Simulation summary

[MACE-MPA-0 (machine-learned potential)] Ba4 O5 Zn1 (No. 79): lowest optical-branch frequency at the BZ center (negative for an imaginary mode) = -144.5 cm^-1